Calculated properties

formula  system  functional  remark  Ga 2p3/2 core-electron binding energy (CEBE) from the adsorbate-free substrate's vacuum level on a scale anchored to one measured line [eV]
non-crystalline InGaZnO4 carrying 6.9 OH per nm² of surface  surface Ga atom (bonded to 5 O; 2.7 Å below the adsorbate-free surface's top heavy atom) beside intact adsorbed AlCl3, surface concentration Γ = 0.86 nm⁻²  PBEsol ΔSCF on r2SCAN+rVV10 geometries  its lab check passed, but had no case like this; one small patch, and a learned potential made the glass; the surface is metastable, as it has a lower form; its calibration, in a metal, may not carry over; a bond of the surface opens  1122.03